Calculated properties

monoclinic BaSrRhO3 (C2/m), sulfur-on-oxygen substitution (SO) (site 2 of 3), 1 in 18 by vdW-DF2 -> near-Fermi-level density of states (DOS, window half-width ≈ 0.4 eV) 0.438 states/eV per atom